Calculated properties

We ran r2SCAN ΔSCF on the vacancy–Sc complex (V(O)–Sc(Hf)) in ordered Hf0.5Zr0.5O2 in Pc, No. 7 (polar orthorhombic phase, Hf and Zr in alternate (001) planes, charge +1, on the O site with 2 Hf at 2.04 to 2.13 Å and 1 Zr at 2.17 Å, atom: Sc with 6 O at 2.07 to 2.26 Å, part of the defect) (remark: such values missed their lab check, which had only other elements) and found that its Sc 2p BE shift referenced to the scandium-on-hafnium defect with charge -1 is 0.34 eV, its initial-state term of ΔEB(Sc 2p) (reference: Sc on the Hf site, defect charge -1) is 0.38 eV and its final-state contribution to the Sc 2p core-level shift relative to Sc on the Hf site in charge state -1 is -0.04 eV. When the vacancy–F complex (V(Sc)–F(O)) in C-type Sc2O3 (charge -2, on the Sc site with 6 O at 2.12 Å, atom: Sc with 5 O at 1.97 to 2.18 Å and 1 F at 2.24 Å, 2.2 Å from the defect) is calculated with PBEsol ΔSCF on r2SCAN geometries (remark: such values missed their lab check, which had only other elements), the Sc 2p core-level shift relative to the same site in the perfect crystal is -0.44 eV and the ΔEB(Sc 2p) relative to the perfect-crystal Sc site average is -0.46 eV.